DFT results

Q: What does r2SCAN molecular dynamics give for the recoil ejection of SiCl2 from the surface of rearranged form of amorphous SiO2 with free OH, then modified (added HCl: 4.1 per nm²) (kick along the outward normal to the group SiCl2 as a whole, which has 2 Si-O bonds to the surface and whose Si lies 1.29 Å below the highest atom, 1.45 nm² cell at 0 K, one trajectory after a recoil of 32.21 eV) (remark: a learned potential made the glass)?
A: The magnetic moment within the SiCl2's atomic spheres (at 6.83 fs) is 0.00 μB, the magnetic moment within the SiCl2's atomic spheres (at 13.76 fs) is 0.00 μB, the magnetic moment within the SiCl2's atomic spheres (at 20.9 fs) is 0.00 μB, the magnetic moment within the SiCl2's atomic spheres (at 29.68 fs) is 0.53 μB, the magnetic moment within the SiCl2's atomic spheres (at 37.76 fs) is 0.68 μB and the magnetic moment within the SiCl2's atomic spheres (at 47.78 fs) is 0.76 μB.

Task: estimate the rev-vdW-DF2 result for SiH3Cl adsorbed on Ru/Si-terminated CsCl-type RuSi(110) precovered with 7.2 Cl per nm² (simulation cell of 0.97 nm² in the surface plane) (remark: this method missed its lab check on clean surfaces; the layer rearranges into a higher form than its reference, and a lower one may exist).
Answer: adsorption energy (negative if bound) -0.88 eV